Calculated properties

PET-MAD, on structures that it relaxed and DFT didn't run on MnCoB3(131) surface (Cmcm) (remark: on (131), with the saddle 0.12 eV below the gas) finished: barrier to splitting gaseous H2 by a learned potential, which relaxed the structures = 0.00 eV
r2SCAN meta-GGA run on 4H hexagonal perovskite BaRhO3 finished: magnetic moment = 0.20 μB per atom